DFT results

Task: estimate the PBEsol result for Be2Zn3Se4Te (space group R3m).
Answer: me* 0.14 m_e

Task: estimate the PBEsol result for Y2ScAg3O6 (space group No. 12).
Answer: me* 0.60 m_e

Q: What does GLLB-SC give for BeCd2HgSe4 (space group No. 25)?
A: The me* is 0.11 m_e.

Task: estimate the r2SCAN result for ordered InP0.5As0.25Sb0.25 (space group No. 121).
Answer: me* 0.03 m_e

Task: estimate the LDA result for BAl3Sb4 (space group No. 115) (remark: doubtful: the gap is so narrow that the bands may be inverted).
Answer: me* 0.11 m_e

Q: What does r2SCAN give for Mg2ZnSe2Te (space group No. 119)?
A: The me* is 0.19 m_e.

Task: estimate the PBEsol result for FrYTe2 (space group No. 194).
Answer: me* 0.44 m_e

Q: What does AM05 give for Ag2SrO2 (space group No. 15)?
A: The me* is 1.07 m_e.